First-principles data

F6 Hg3 O2 Ti1 (0001) (R-3m) by r2SCAN+rVV10 → semi-local DFT electron affinity (EA) 5.97 eV, ionization potential (semilocal DFT) 7.25 eV
Bi2 O5 Ti1 (310) (Cmc2₁) by r2SCAN+rVV10 → semi-local DFT electron affinity (EA) 3.96 eV, ionization potential (semilocal DFT) 7.10 eV
Bi2In4S9 (P21/m), (101) surface by r2SCAN+rVV10 → semi-local DFT electron affinity (EA) 3.29 eV, ionization potential (semilocal DFT) 5.37 eV
Cd1 Mg2 S3 (010) (Cc) by r2SCAN+rVV10 → semi-local DFT electron affinity (EA) 3.68 eV, ionization potential (semilocal DFT) 6.77 eV
Ge1 O5 Sc2 (100) (C2/c) by r2SCAN+rVV10 (remark: about 0.9 eV more on a face of like energy) → semi-local DFT electron affinity (EA) 1.97 eV, ionization potential (semilocal DFT) 6.90 eV
O12 W2 Y5 (11-2) (C2/m) by r2SCAN+U+rVV10 (remark: the crystal distorts in a learned potential) → semi-local DFT electron affinity (EA) 2.60 eV, ionization potential (semilocal DFT) 3.85 eV
nadorite (PbSbO₂Cl), (130)-oriented surface by r2SCAN+rVV10 (remark: about 0.9 eV more on a face of like energy) → semi-local DFT electron affinity (EA) 3.37 eV, ionization potential (semilocal DFT) 5.66 eV
F6 Rb3 Y1 (110) (Fm-3m) by r2SCAN+rVV10 (remark: a learned potential puts a cut that couldn't be used 0.07 J/m² lower; the crystal distorts in a learned potential) → semi-local DFT electron affinity (EA) 1.23 eV, ionization potential (semilocal DFT) 7.81 eV
SrGa2S4 (Cccm), (011) surface by r2SCAN+rVV10 → semi-local DFT electron affinity (EA) 3.58 eV, ionization potential (semilocal DFT) 6.66 eV
Bi1 Cr1 Mg1 O5 (010) (P2₁/c) by r2SCAN+rVV10 → semi-local DFT electron affinity (EA) 4.85 eV, ionization potential (semilocal DFT) 4.99 eV
Be1 Hg3 Te4 (100) (P-43m) by r2SCAN+rVV10 → semi-local DFT electron affinity (EA) 4.22 eV, ionization potential (semilocal DFT) 4.90 eV
double perovskite barium nickel tungstate (111) by r2SCAN+U+rVV10 (remark: about 1.5 eV more on a face of like energy) → semi-local DFT electron affinity (EA) 1.29 eV, ionization potential (semilocal DFT) 4.92 eV
Cu1 Mo2 O8 Tm1 (010) (P2/c) by r2SCAN meta-GGA (remark: about 1.3 eV more on a face of like energy; 4f levels left out) → semi-local DFT electron affinity (EA) 4.47 eV, ionization potential (semilocal DFT) 5.43 eV
Nd1 O1 Sb1 Zn1 (102) (P4/nmm) by r2SCAN+rVV10 (remark: 4f levels left out) → semi-local DFT electron affinity (EA) 3.41 eV, ionization potential (semilocal DFT) 3.87 eV
Cu1 In3 P2 Te2 (001) (P-4m2) by r2SCAN+rVV10 → semi-local DFT electron affinity (EA) 4.25 eV, ionization potential (semilocal DFT) 4.71 eV
LiScSi2O6 (C2/c), (110) surface by r2SCAN+rVV10 → semi-local DFT electron affinity (EA) 2.26 eV, ionization potential (semilocal DFT) 7.92 eV
Hf1 Li2 O6 Te1 (11-20) (R3) by r2SCAN+rVV10 (remark: a learned potential puts a cut that couldn't be used 0.18 J/m² lower) → semi-local DFT electron affinity (EA) 4.18 eV, ionization potential (semilocal DFT) 8.18 eV
Zn(NO3)2·2H2O (P21/c), (100) surface by r2SCAN+rVV10 → semi-local DFT electron affinity (EA) 4.05 eV, ionization potential (semilocal DFT) 7.93 eV
Ruddlesden–Popper Ba₃Sn₂O₇ (001) by r2SCAN+rVV10 → semi-local DFT electron affinity (EA) 1.43 eV, ionization potential (semilocal DFT) 4.11 eV
PbHg2I6 (C2/c), (100) surface by r2SCAN+rVV10 → semi-local DFT electron affinity (EA) 4.34 eV, ionization potential (semilocal DFT) 6.34 eV
ScTa3O9 (P21/m), (10-2) surface by r2SCAN+rVV10 → semi-local DFT electron affinity (EA) 4.15 eV, ionization potential (semilocal DFT) 8.01 eV
Ag1 Al1 Cd2 Se4 (101) (I-42m) by r2SCAN+rVV10 → semi-local DFT electron affinity (EA) 4.64 eV, ionization potential (semilocal DFT) 5.94 eV
ordered TlI₀.₄Cl₀.₆ (001) (C2/m) by r2SCAN+rVV10 (remark: about 0.5 eV less on a face of like energy) → semi-local DFT electron affinity (EA) 3.09 eV, ionization potential (semilocal DFT) 5.44 eV
potassium metathioborate (KBS₂) (R-3c), (10-11)-oriented surface by r2SCAN+rVV10 (remark: about 1.0 eV less on a face of like energy) → semi-local DFT electron affinity (EA) 2.64 eV, ionization potential (semilocal DFT) 5.64 eV